As measured, SnS2 (P-3m1) has a band gap of 2.27 eV (monolayer). Calculations on a sheet of 2H-SnS2 [P-3m1] (3 layers) with rVV10 yield a theoretical band gap of 1.3 eV.
Calculations on an isolated sheet of cadmium chloride (CdCl2) [R-3m] (4 layers) with DFT-PBE yield an ionization potential of 7.9 eV.
Calculations on the (100) In5P3Sb2 surface [I-4m2] (4.3 Å film) with PBE+D3 yield an ionization potential of 4.6 eV.
With optB88-vdW, we obtain for an isolated sheet of SnGeHf2O6 (remark: doubtful) an electron affinity of 2.6 eV.
With DFT-PBEsol, we obtain for an isolated sheet of Sn3GeSe4 (remark: doubtful) an electron affinity of 3.5 eV.
Calculations on ScNbC2 [R-3m] with DFT-PBEsol yield a lattice constant a of 3.171 Å, a lattice constant c of 15.76 Å, a density of 5.876 g/cm³, a mean distance to the nearest neighbour of 2.233 Å and a shortest distance between two atoms of 2.213 Å.
Calculations on the (010) Cd3Zn2Se4Te surface [Cm] (4.3 Å film) with SCAN yield an ionization potential of 5.9 eV.
Calculations on vanadium substituting for Ti in anti-CdI2-type dititanium oxide (12.5% V) with DFT-PBE yield a lattice constant a of 2.958 Å, a lattice constant c of 4.796 Å, a mean distance from the doped site to its 3 nearest neighbours of 2.143 Å and a change in volume per atom of -1.770 %.